DFT results

Q: What does DFT (LDA) give for CdMnTi2O6 (space group R3) (remark: doubtful)?
A: The orientationally averaged effective hole mass (harmonic average) is 2.505 m0.

Task: estimate the DFT-PBEsol result for PbBa2O4 (space group Pbam, orthorhombic) (on the lattice of Sr2PbO4).
Answer: orientationally averaged effective hole mass (harmonic average) 1.299 m0

Q: What does PW91 give for In2Sc5N7 (space group C2/m, monoclinic) (-0.75% biaxial strain in the (001) plane) (remark: doubtful)?
A: The orientationally averaged effective hole mass (harmonic average) is 0.481 m0.

Task: estimate the DFT-PBE result for InAlP2 (space group P-4m2) (-2% uniaxial strain along [001]).
Answer: orientationally averaged effective hole mass (harmonic average) 0.248 m0, energy difference ΔE with respect to the unstrained lattice 1.958 meV atom⁻¹ and tension-positive uniaxial stress -1.288 GPa

Task: estimate the RPBE result for TaSbV2O10 (space group P4, tetragonal) (+1.6% biaxial strain in the (001) plane, other dimensions held) (remark: doubtful).
Answer: orientationally averaged effective hole mass (harmonic average) 1.990 m0

Q: What does DFT-PBE give for Y3Si6N11 (space group P4bm, tetragonal) (at 3 GPa)?
A: The orientationally averaged effective hole mass (harmonic average) is 1.552 m0.

Q: What does GFN1-xTB (tight binding) give for GeSi9 (space group I-4m2) (+1.6% uniaxial strain along [100], other dimensions held)?
A: The orientationally averaged effective hole mass (harmonic average) is 0.292 m0, the energy difference ΔE with respect to the unstrained lattice is 2.578 meV atom⁻¹ and the tension-positive uniaxial stress is 2.277 GPa.

Q: What does DFT (LDA) give for a sheet of WS2?
A: The orientationally averaged effective hole mass (harmonic average) is 0.418 m0 and the average in-plane Young's modulus Y2D is 153.2 N/m.

Task: estimate the DFT-PBEsol result for La2Cl3Br3 (space group Pm) (+3.6% shear strain between [010] and [001]).
Answer: orientationally averaged effective hole mass (harmonic average) 0.845 m0, energy difference ΔE with respect to the unstrained lattice 2.867 meV atom⁻¹ and shear stress 0.917 GPa

Q: What does DFT-PBE give for CdHfP2 (space group R3m) (at 1 GPa) (remark: doubtful)?
A: The orientationally averaged effective hole mass (harmonic average) is 0.870 m0.

Q: What does GLLB-SC give for Zn2Hg3MgS6 (space group P3m1, trigonal)?
A: The orientationally averaged effective hole mass (harmonic average) is 0.373 m0.

Task: estimate the DFT-PBE result for ordered Sn0.5GeSi1.5N4 (space group Pm, monoclinic).
Answer: orientationally averaged effective hole mass (harmonic average) 1.284 m0

Q: What does PBE+D3(BJ) give for LaOCl (space group P4/nmm, tetragonal) (remark: doubtful)?
A: The orientationally averaged effective hole mass (harmonic average) is 1.058 m0.

Q: What does DFT-r2SCAN give for Ge6S3SeTe2 (space group C2/m, monoclinic) (remark: doubtful: the gap is so narrow that the bands may be inverted)?
A: The orientationally averaged effective hole mass (harmonic average) is 0.044 m0.

Q: What does DFT-PBEsol give for ordered BaHf0.5Ti0.5O3 (space group Fm-3m, cubic) (remark: doubtful)?
A: The orientationally averaged effective hole mass (harmonic average) is 1.121 m0.

Q: What does DFT-PBEsol give for Zn3Pb5O8 (space group Imm2) (remark: doubtful)?
A: The orientationally averaged effective hole mass (harmonic average) is 1.183 m0.

Task: estimate the DFT-PBEsol result for ordered In0.2Al0.8Sb (space group R3m, rhombohedral).
Answer: orientationally averaged effective hole mass (harmonic average) 0.159 m0

Q: What does DFT-r2SCAN give for Ruddlesden-Popper ZrSr2O4 (-1.5% biaxial strain in the (001) plane)?
A: The orientationally averaged effective hole mass (harmonic average) is 1.487 m0, the energy difference ΔE with respect to the unstrained lattice is 6.399 meV atom⁻¹ and the mean in-plane normal stress in the tension-positive convention is -4.347 GPa.

Task: estimate the PBE+D3(BJ) result for GaAl2As3 (space group I-4m2).
Answer: orientationally averaged effective hole mass (harmonic average) 0.184 m0

Task: estimate the DFT-r2SCAN result for ordered In0.375Al0.625Sb (space group P3m1, trigonal).
Answer: orientationally averaged effective hole mass (harmonic average) 0.184 m0

Q: What does DFT-r2SCAN give for TaLaSe4 (space group Cmc21, orthorhombic) (remark: doubtful)?
A: The orientationally averaged effective hole mass (harmonic average) is 0.842 m0.

Task: estimate the r2SCAN+rVV10 result for K2TaNbO6 (space group R3m) (at 4 GPa) (remark: doubtful).
Answer: orientationally averaged effective hole mass (harmonic average) 1.459 m0

Task: estimate the GLLB-SC result for WTeMo2O12 (space group P4) (-2.25% biaxial strain in the (100) plane, other dimensions held) (remark: doubtful).
Answer: orientationally averaged effective hole mass (harmonic average) 2.156 m0

Task: estimate the DFT-PBE result for ordered Hf0.5Ti0.5O2 (space group P21/m, monoclinic).
Answer: orientationally averaged effective hole mass (harmonic average) 1.723 m0

Q: What does DFT-PBE give for Al5NP4 (space group Imm2) (+1.6% uniaxial strain along [010])?
A: The orientationally averaged effective hole mass (harmonic average) is 0.453 m0, the energy difference ΔE with respect to the unstrained lattice is 2.047 meV atom⁻¹ and the tension-positive uniaxial stress is 2.240 GPa.

Q: What does DFT-PBEsol give for a 2D slab of GaAl2In3Se4Te2 (+0.75% uniaxial strain along a shortest lattice vector)?
A: The orientationally averaged effective hole mass (harmonic average) is 0.275 m0, the energy difference ΔE with respect to the unstrained lattice is 0.300 meV atom⁻¹ and the uniaxial membrane stress (negative in compression) is 0.407 N/m.

Q: What does WC give for ordered AlP0.75As0.25 (space group Amm2, orthorhombic)?
A: The orientationally averaged effective hole mass (harmonic average) is 0.292 m0.

Q: What does rVV10 give for SnPbO2 (space group Cmc21, orthorhombic) (at 3 GPa) (remark: doubtful)?
A: The orientationally averaged effective hole mass (harmonic average) is 1.948 m0.

Q: What does PBE+D3(BJ) give for matlockite-type SrFBr (remark: doubtful)?
A: The orientationally averaged effective hole mass (harmonic average) is 1.230 m0.

Task: estimate the GLLB-SC result for ordered Mo0.5W0.5Te2 (space group P-6m2, hexagonal).
Answer: orientationally averaged effective hole mass (harmonic average) 0.526 m0

Q: What does DFT-PBE give for ordered Cd0.5Zn0.5WO4 (space group P2, monoclinic) (-0.8% uniaxial strain along [001]) (remark: doubtful)?
A: The orientationally averaged effective hole mass (harmonic average) is 1.132 m0.

Q: What does DFT-PBEsol give for Mg2CdZnO4 (space group P4/mmm) (at 12 GPa) (remark: doubtful: the gap is so narrow that the bands may be inverted)?
A: The orientationally averaged effective hole mass (harmonic average) is 0.622 m0.